Computed values

| crystal | symmetry | system | lab value | method | remark | formation energy [eV per atom] |
|---|---|---|---|---|---|---|
| In3GaP2As2 | R3m | - | - | PBE+D3 | doubtful: it includes the strain energy of another functional's geometry | -0.3 |
| Sr2RuSnO6 | I4/m | - | - | PBE | doubtful: it includes the strain energy of another functional's geometry | -1.9 |
| Pb2ZrTiO6 | P4mm | - | - | MACE-MPA-0 (machine-learned potential) | - | -2.5 |
| Eu2HgAl | Fm-3m | - | - | PBE | - | -0.4 |
| ordered Mg0.75Hg0.25F2 | Pmmm | - | - | PBEsol | - | -3.0 |
| K6NBr3 | Fm-3m | - | - | PET-MAD-S 1.6 (machine-learned potential) | - | -1.0 |
| 211 MAX phase Zr2AlC | - | - | - | revTPSS | doubtful: it includes the strain energy of another functional's geometry | -0.8 |
| ordered Zr0.5Ti0.5S2 | P-6m2 | - | - | PET-OMAD-S (machine-learned potential) | doubtful: it includes the strain energy of another functional's geometry | -1.3 |
| InGaAl2P4 | P-4m2 | - | - | PET-OMat-S (machine-learned potential) | - | -0.5 |
| TiMnB | Fmmm | - | - | r2SCAN | doubtful: it includes the strain energy of another functional's geometry | -0.3 |
| SrHfO3 | Imma | - | SrHfO3 (monoclinic): formation enthalpy -1783.6 kJ/mol (298 K) | PBE | - | -3.3 |
| V3Ni | Pm-3n | - | - | PET-OMat-S (machine-learned potential) | - | -0.2 |
| HfW2Ge3Si3 | I4mm | - | - | optB88-vdW | - | -0.1 |
| ordered Sn0.5Ge0.5Te | Cm | - | - | PET-OMat-S (machine-learned potential) | - | -0.2 |
| ZrTa3Nb4N8 | P3m1 | - | - | PET-OMAD-S (machine-learned potential) | - | -1.4 |
| ordered Ge0.5Si4.5C | Pm | - | - | LDA | doubtful: it includes the strain energy of another functional's geometry | 0.2 |
| HfGeO4 | I-4m2 | - | - | LDA | doubtful: it includes the strain energy of another functional's geometry | -2.8 |
| Sn2ZnSe3 | P-3m1 | - | - | PET-OMAD-S (machine-learned potential) | - | -0.4 |
| zinc-blende MnN | - | - | - | PBEsol | - | -0.5 |
| BiSbTe3 | R3m | - | - | rev-vdW-DF2 | doubtful: it includes the strain energy of another functional's geometry | -0.2 |
| PtNiGeSi | Pmc21 | - | - | PBE | - | -0.5 |
| In8N7P | Cm | - | - | r2SCAN | - | -0.1 |
| InGa2As3 | P3m1 | - | - | PBEsol+D3(BJ) | doubtful: it includes the strain energy of another functional's geometry | -0.2 |
| ordered W0.5Mo0.5Co3 | P-6m2 | - | - | LDA | doubtful: it includes the strain energy of another functional's geometry | -0.1 |
| La2TiFeO6 | P4/mmm | - | - | r2SCAN | doubtful: it includes the strain energy of another functional's geometry | -3.2 |
| GaAlB2P4 | Pmm2 | - | - | LDA | - | 0.2 |
| MgSb2 | I4/mmm | - | - | LDA | - | -0.1 |
| Sr2ZrTaO6 | P4/mmm | - | - | PBEsol | - | -3.1 |
| Zn4S2SeTe | P3m1 | - | - | PBE | - | -0.6 |
| BiSbSe3 | - | two-dimensional structure | - | SevenNet-l3i5 (machine-learned potential) | - | -0.3 |
| Nb3VO8 | P2/m | - | - | r²SCAN+rVV10 | doubtful: it includes the strain energy of another functional's geometry | -2.7 |
| Fe5Pt2Ni3 | P2/m | - | - | PET-OMat-S (machine-learned potential) | - | -0.1 |